Computed values

We ran HSE06+D3 on FeSc2CrN4 (C2) and found that its calculated E_gap is 1.5 eV. When tetragonal Ba2Ge2VO7Cl (P4bm) is calculated with r2SCAN+U, the elastic shear modulus is 43.5 GPa and the Young's modulus is 112 GPa.